PdAl2 (space group Fm-3m, #225), type: rutile by a second structure type -> relative change in volume on going to the rutile phase 12.9 %, ΔE_g^DFT (initial phase → rutile phase) 0.00 eV